## short-circuited TiN(111)/ZrO2(001)/TiN(111) capacitor with a polar Pca2_1 film and Ti-terminated electrodes, 8 cation planes thick, rock-salt TiN strained to fit the film, abrupt single-domain model, polarization counted from cubic fluorite, with 1/2 O removed and 1/2 F added for each outermost cation at its top interface
RPBE on r2SCAN+rVV10 geometries results
remark: not checked against measurements; a band edge is near the Fermi level in r2SCAN+rVV10, so carriers may spill into the film; electrons in the film probably pin an interface's barrier; such voltages were far off in lab checks, mostly with the wrong sign
internal bias voltage at zero displacement field (top minus bottom electron barrier height): 0.17 V

## ferroelectric o-phase (Pca21) Hf0.5Zr0.5O2 (001) layer between two grounded Mo (110) contacts, 8 cation planes thick, ordered alloy, bcc Mo strained to fit the film, abrupt single-domain model, polarization counted from cubic fluorite, with Zr in place of all the outermost cations at its top interface
RPBE on r2SCAN+rVV10 geometries results
remark: not checked against measurements; such voltages were far off in lab checks, mostly with the wrong sign
internal bias voltage at zero displacement field (top minus bottom electron barrier height): 0.39 V

## a shorted capacitor of wurtzite Al0.67Sc0.33N (0001) between Mo(110) electrodes, 8 cation planes thick, ordered alloy with zigzag chains of the rarer cation, bcc Mo strained to fit the film, single domain, with Ga in place of all the outermost cations at its top interface
LDA on r2SCAN+rVV10 geometries results
remark: not checked against measurements; an interface reacted; such voltages were far off in lab checks, mostly with the wrong sign
internal bias voltage at zero displacement field (top minus bottom electron barrier height): 0.11 V

## ferroelectric o-phase (Pca21) HfO2 (111) layer between two grounded Ru (0001) contacts, 6 cation planes thick, hcp Ru strained to fit the film, abrupt single-domain model, polarization counted from cubic fluorite, with 1/2 F added for each outermost cation at its top interface
r2SCAN+rVV10 results
remark: not checked against measurements; such voltages were far off in lab checks, mostly with the wrong sign
internal bias voltage at zero displacement field (top minus bottom electron barrier height): 0.16 V